Calculated properties

the europium lutetium aluminum oxide EuLuAl₂O₆ in Pmc2₁ was studied in r2SCAN, where its ΔEf equals -3.44 eV per atom. Within PBE, SrSi2O2N2 in P21 is found to have a ΔEf of -2.05 eV per atom.